DFT results

formula, symmetry, case, functional, remark, result
Mg2CoPtCu4, I4/mmm, -, PBEsol+SOC, not the ground state, DOS within ~0.2 eV of EF 0.513 states/eV per atom; largest local magnetic moment (spin contribution) 1.043 μB; largest magnitude of the atomic orbital moment μL 0.095 μB
ScAuC2, Amm2, on the lattice of ScNiC2, GGA-PBEsol, -, DOS within ~0.2 eV of EF 0.229 states/eV per atom; average Fermi velocity 4.442 10⁵ m/s; ħω_p (directional average) 3.669 eV; orientation-averaged ρλ product 19.24 10⁻¹⁶ Ω m²
YScAs2, R-3m, -, GGA-PBEsol, -, DOS within ~0.2 eV of EF 0.136 states/eV per atom; arithmetic mean of the Voigt and Reuss shear moduli 55.57 GPa; Hill Young's modulus EH 137.6 GPa; c11 157.8 GPa; c12 44.71 GPa; c13 60.65 GPa
WRuIr2, Amm2, -, TM, -, DOS within ~0.2 eV of EF 0.411 states/eV per atom
Nb3Ru, Immm, -, GGA-PBEsol, -, DOS within ~0.2 eV of EF 0.613 states/eV per atom; average Fermi velocity 5.412 10⁵ m/s
La2CuC, Immm, on the lattice of La2RuC, GGA-PBEsol, -, DOS within ~0.2 eV of EF 0.840 states/eV per atom; average Fermi velocity 3.045 10⁵ m/s; ħω_p (directional average) 3.258 eV; orientation-averaged ρλ product 18.19 10⁻¹⁶ Ω m²
LaPdAg2, R3m, -, DFT-LDA, -, DOS within ~0.2 eV of EF 0.512 states/eV per atom; average Fermi velocity 5.029 10⁵ m/s
Lu4SnC2Sb, P-6m2, -, r²SCAN, -, DOS within ~0.2 eV of EF 0.277 states/eV per atom
TiRu2NiAl2, Cmmm, on the lattice of TiRu2RhAl2, WC, -, DOS within ~0.2 eV of EF 0.265 states/eV per atom
V2Nb3N5, P-6m2, -, LDA (VWN), -, DOS within ~0.2 eV of EF 0.173 states/eV per atom
YNi4Ge, Cmmm, -, GGA-PBEsol, -, DOS within ~0.2 eV of EF 0.651 states/eV per atom; arithmetic mean of the Voigt and Reuss shear moduli 73.60 GPa; Hill Young's modulus EH 192.2 GPa; νH 0.306; longitudinal wave velocity of the polycrystalline aggregate 5.697 km/s; transverse elastic wave velocity in the polycrystal 3.013 km/s
Ba2CoO3, Immm, -, GGA-PBEsol, -, DOS within ~0.2 eV of EF 0.777 states/eV per atom; electron spin polarization in an energy window around EF -86.68 %; arithmetic mean of the Voigt and Reuss shear moduli 38.05 GPa; Hill Young's modulus EH 100.0 GPa; νH 0.315; longitudinal wave velocity of the polycrystalline aggregate 4.635 km/s
RuCu, I41/amd, -, WC, -, DOS within ~0.2 eV of EF 1.017 states/eV per atom; average Fermi velocity 3.212 10⁵ m/s
InN (indium mononitride), P-6m2, -, AM05, -, DOS within ~0.2 eV of EF 0.185 states/eV per atom; average Fermi velocity 3.973 10⁵ m/s
Mg2Zr2Hg, I4/mmm, -, HSE12, -, DOS within ~0.2 eV of EF 0.632 states/eV per atom; arithmetic mean of the Voigt and Reuss shear moduli 28.64 GPa; Hill Young's modulus EH 75.69 GPa; c11 88.62 GPa; c12 72.82 GPa; c13 58.52 GPa
HfCoGa5, P4/mmm, -, r2SCAN+rVV10, -, DOS within ~0.2 eV of EF 0.324 states/eV per atom